Simulation summary

Within PBE0-D3(BJ)//ωB97X-D3(BJ), the gas-phase silylation Rh(hfac)(CO)2 + SiH2Cl2 → Rh(SiHCl2)(CO)2 + Hhfac (Hhfac: hexafluoroacetylacetone (enol), hfac: hexafluoroacetylacetonate) (remark: not checked against measurements) is found to have a transition-state enthalpy at 298 K (relative to the separated reactants, singlet path, step 2 of 2) of 86.3 kJ/mol.
the gas-phase ligand exchange ScBr3 + SiH2Cl2 → ScHBr2 + SiHBrCl2 was studied in PW6B95-D3(BJ)//ωB97X-D3(BJ) (remark: not checked against measurements), where its transition-state enthalpy at 298 K (relative to the separated reactants, singlet path, step 1 of 2) equals 32.5 kJ/mol.